Calculated properties

Compound	Space group	System	Theory	Remark	Result	measured
In2O3	Pbca	(001) surface, ending in O over In and O, from the bulk band edges	HSE	-	electron affinity 4.41 eV	In2O3 (Ia-3): electron affinity = 4.5 eV
PtZn2Al6(011) surface	Immm	top layer Al, then Zn, Al and Al	r²SCAN	-	tensile surface stress averaged over directions 0.7 N/m	-
BaHf(BO3)2	R-3c	Be on B's site	r2SCAN with HSE06 band edges	further charges may be stable	transition level above valence band (0/-1) 1.35 eV; transition level below conduction band (0/-1) 5.24 eV	-
monoclinic hafnium(IV) oxide	-	defect pair of lithium in an interstitial position and a vacancy on the hafnium sublattice	HSE	the host may rearrange around v_Hf(-2)	binding energy (positive if they attract) (v_Hf(-2) + Li_i(+1) → v_Hf–Li_i(-1)) 3.18 eV	-
Ba3In2P4	C2/c	indium on the phosphorus site, Wyckoff position 8f (0.12, 0.33, 0.03), at the chemical potential limit most favorable to the defect	r2SCAN+rVV10 with HSE06 band edges	further charges may be stable	formation energy with Fermi level in mid gap 2.00 eV	-
diamond cubic elemental silicon	Fd-3m	defect pair of a substitutional bismuth impurity and a substitutional bismuth impurity	r²SCAN	-	binding energy (positive if they attract) (Bi_Si(+1) + Bi_Si(+1) → Bi_Si–Bi_Si(+2)) -0.43 eV	-
Ga2SiSe(001) surface	I-42d	top layer a half layer of Ga, then SiSe, from the bulk band edges	HSE	-	ionization potential 5.17 eV	-
Ba2Nd2Co4O11	Pmmm	(001) surface, ending in Co2O3 over 2 O and, on the other side, ending in 2 O over Ba	r²SCAN	-	mean surface energy 1.09 J/m²; mean tensile surface stress averaged over directions 1.7 N/m	-
t-zirconium(IV) oxide	-	copper incorporated on the zirconium sublattice	r2SCAN with HSE06 band edges	further charges may be stable	transition level above valence band (-1/-2) 2.04 eV; transition level below conduction band (-1/-2) 3.66 eV; transition level above valence band (-2/-3) 3.76 eV; transition level below conduction band (-2/-3) 1.95 eV	-
YbPtBi	F-43m	-	r2SCAN+rVV10	-	nearest neighbours (Pt–Bi) 2.89 Å; nearest neighbours (Yb–Pt) 2.89 Å	-
Sc0.25Mg0.75Pd3	Pm-3m	random alloy	r²SCAN	-	energy of formation -0.56 eV per atom	-
La2MoO6	I41/acd	vacancy on the oxygen sublattice, Wyckoff 16e, fractional coordinates (0.24, 0, 0.25), defect formation energy minimized over allowed chemical potentials	r2SCAN with HSE06 band edges	further charges may be stable	formation energy with Fermi level in mid gap -0.17 eV	-
Ba2CaC6O6N6	R-3	vacancy on the nitrogen sublattice, μ_i fixed by the host's decomposition phases	r2SCAN with HSE06 band edges	further charges may be stable	formation energy with Fermi level at valence band top (charge +1) -0.97 eV; formation energy with Fermi level at valence band top (charge 0) 2.14 eV; formation energy with Fermi level at valence band top (charge -1) 6.46 eV	-
ternary skutterudite Ge3Ir2S3	R-3	-	r²SCAN	-	calculated least direct gap 1.37 eV; calculated band gap with spin-orbit coupling 1.19 eV	-
LiMg2InSe4	Pmn21	zinc incorporated on the indium sublattice, defect formation energy minimized over growth conditions	r2SCAN+rVV10 with HSE06 band edges	further charges may be stable	formation energy with Fermi level at valence band top (charge +1) 1.26 eV; formation energy with Fermi level at valence band top (charge 0) 1.11 eV; formation energy with Fermi level at valence band top (charge -1) 2.02 eV	-
Ca2CoRhSn4(100) surface	Amm2	top layer a half layer of Sn, then CaRh	r²SCAN	-	work function 3.88 eV	-
BaAl2Cl8 (barium tetrachloroaluminate)	P2/c	-	HSE	-	calculated layer band gap 7.13 eV	-
Ba2In5P5	Pnma	germanium incorporated on the phosphorus sublattice, Wyckoff position 4c at (0.3, 0.25, 0.12), growth conditions giving the defect its lowest formation energy	r2SCAN+rVV10 with HSE06 band edges	-	formation energy with Fermi level at valence band top (charge 0) 0.37 eV; formation energy with Fermi level at valence band top (charge -1) 0.40 eV	-
C15 ZrNi2(111) surface	-	top layer a half layer of Zr, then Ni and, on the other side, top layer a half layer of Zr, then 3 Ni	r²SCAN	-	mean surface energy 2.11 J/m²; mean tensile surface stress averaged over directions 3.2 N/m	-
PdSe2 (palladium diselenide)	C2/c	(001) surface plane, top layer Se, then Pd, from the bulk band edges	HSE	-	electron affinity 5.06 eV	PdSe2 (Pbca): electron affinity = 4.35 eV (nanostructure, 10.5 nm thick nanosheet)
Mg(NO3)3(001) surface	Cc	top layer O, then O and O and, on the other side, top layer Mg, then 3 O	r²SCAN	-	mean surface energy 0.040 J/m²; mean tensile surface stress averaged over directions 0.1 N/m	-
LiInW2O8 (lithium indium double tungstate)	C2/c	(010) surface plane, top layer 4 O, then In, from the bulk band edges	r²SCAN	-	electron affinity 3.98 eV	-
rhombohedral germanium(II) telluride	-	silver in an interstitial position, defect formation energy minimized over growth conditions	r2SCAN+rVV10 with HSE06 band edges	-	formation energy with Fermi level at valence band top (charge +1) 1.23 eV; formation energy with Fermi level at valence band top (charge 0) 1.96 eV	-
AuCu3-type UGe3	-	neutral vacancy on the germanium sublattice, germanium chemical potential at its upper limit	r²SCAN	-	defect formation energy 0.62 eV	-
Sr3O(CO4)	I4/mcm	vacancy on the oxygen sublattice, 16l Wyckoff site, x = 0.12, y = 0.62, z = 0.33	HSE	-	transition level above valence band (+2/0) 3.43 eV; transition level below conduction band (+2/0) 3.15 eV; transition level above valence band (0/-1) 5.81 eV; transition level below conduction band (0/-1) 0.77 eV	-
LaAu3Ge(11-1) surface	Cm	top layer Au, then Ge and, on the other side, top layer Au, then La	r²SCAN	-	mean surface energy 0.85 J/m²; mean tensile surface stress averaged over directions 0.5 N/m	-
MgHg2CdS4	I-42m	(001) surface, ending in half a plane of Hg over 2 S	r2SCAN+rVV10	-	surface energy 0.35 J/m²	-
ordered Hg0.5Cd0.5O	C2/m	Cd_Hg + Hg_Cd antisite pair, charge: 0	r²SCAN	-	energy to exchange two nearby atoms 1.65 eV	-
Sr2ZnPdO5	Cmc21	F on O's site, site 4a at 0 0.36 0.68	HSE	-	transition level above valence band (+1/0) 1.14 eV; transition level below conduction band (+1/0) 0.77 eV	-
LaAlO3 (lanthanum aluminium oxide)	-	H_i diffusion, rhombohedral, +1 charge state	CCSD(T) embedded in RPA+	this method missed its lab check	migration barrier (in all three dimensions) 0.23 eV	-
C2H10As2N2O4	C2/c	chlorine incorporated on the oxygen sublattice, on the 8f position with (x, y, z) = (0.2, 0.1, 0.2)	r2SCAN+rVV10 with HSE06 band edges	-	zero phonon line (electron capture at charge 0) 2.64 eV; relaxation energy (electron capture at charge 0) 2.12 eV; mean phonon energy (electron capture at charge 0) 41 meV; classical barrier to nonradiative capture (electron capture at charge 0) 0.03 eV	-
CrO(SeO4)	P-1	(10-1) surface, ending in O over O, O and Se and, on the other side, ending in O over O and Cr	r²SCAN	-	mean surface energy 0.30 J/m²; mean tensile surface stress averaged over directions 0.3 N/m	-